Computed values

crystal, space group, system, experiment, method, remark, result
GdNiGa2, Cmcm, -, -, DFT (r2SCAN), -, K_0 96 GPa
MgScAlO4, R3m, -, -, hybrid DFT (HSE06), -, theoretical band gap 6.2 eV
BaCu3Al2, "Cmmm, No. 65", -, -, DFT (r2SCAN), -, heat of formation -0.1 eV atom⁻¹
Na32Mn7NbO32, P1, -, -, r2SCAN+U, -, theoretical band gap 0.7 eV
VNi6Al, "P6_3/mmc, No. 194", -, -, DFT (r2SCAN), -, average vacancy-set energy 1.88 eV
CrHfTe4, P2/m, -, -, r2SCAN+rVV10, the magnetic order is undecided, net magnetic moment μ 0.4 μ_B/atom
melilite-type Ba2CuGe2O7, -, -, -, hybrid DFT (HSE06), -, theoretical minimum vertical gap between the valence and conduction bands 3.93 eV; density 5.02 g/cm^3; E_hull (compound itself excluded from the hull) 13 meV per atom
InTa7O19, "P-6c2, No. 188", (10-12) surface plane, -, DFT (r2SCAN), -, surface energy per unit area 1.2 J m⁻²
double perovskite barium holmium niobate, -, -, -, DFT (r2SCAN), -, volume 15 Å^3/atom
Hf6Ir7Al16, Fm-3m, -, -, DFT (r2SCAN), -, theoretical band gap 0.0 eV
NaScTiO4, "Pmc2_1, No. 26", -, -, hybrid DFT (HSE06), -, theoretical band gap 4.3 eV
Cu2ZnSiTeS3, Cm, -, -, r2SCAN+rVV10, -, heat of formation -0.5 eV atom⁻¹
orthorhombic nickel arsenate, -, -, -, r2SCAN+U, -, K_0 151 GPa
Ti3Cd, Pm-3m, no spin, -, r2SCAN+rVV10, -, heat of formation 0.0 eV atom⁻¹
Nb4AlC3 MAX phase, -, -, -, DFT (r2SCAN), -, heat of formation -0.7 eV atom⁻¹
As2P2S7, "P2_1/c, No. 14", -, As2P2S7 (phase not stated): density = 2.61 g/cm³, r2SCAN+rVV10, -, density 2.66 g/cm^3; E_hull (compound itself excluded from the hull) -7 meV per atom; cohesive energy of the solid 3.39 eV atom⁻¹
MgRhIn4, "I4/mcm, No. 140", -, -, r2SCAN+rVV10, -, elongation of the equilibrium crystal habit 1.04; flatness of the Wulff polyhedron 1; percentage area of the main crystallographic form in the equilibrium habit 21 %; surface energy weighted by Wulff facet area fractions 0.94 J m⁻²; ΔE_f (5 nm particle) -0.143 eV atom⁻¹; particle sphericity from the Wulff construction 0.98
InSbTe3, "R-3m, No. 166", elements: metals, -, r2SCAN+rVV10, -, formation energy E_f of the most favorable swap defect between two different elements -0.16 eV
Na2GeSe3, "P2_1/c, No. 14", -, -, hybrid DFT (HSE06), -, heat of formation -0.9 eV atom⁻¹
chalcopyrite silver aluminum telluride, -, -, -, "derived from HSE06, and from the study of doping limits (r2SCAN, against HSE06's band edges)", -, energy difference between the n-type and p-type doping limits 1.39 eV
Rb3FeS3, "Cmce, No. 64", -, -, DFT (r2SCAN), -, heat of formation -1.2 eV atom⁻¹
In3AsP2, "Cc, No. 9", -, -, hybrid DFT (HSE06), -, theoretical minimum vertical gap between the valence and conduction bands 1.07 eV; theoretical electronic band gap E_g with SOC included 1.01 eV
Au2HfIn, "Fm-3m, No. 225", -, -, DFT (r2SCAN), -, net magnetic moment μ 0.0 μ_B/atom
Pd5Cd3, "Cmmm, No. 65", -, -, DFT (r2SCAN), -, volume 16 Å^3/atom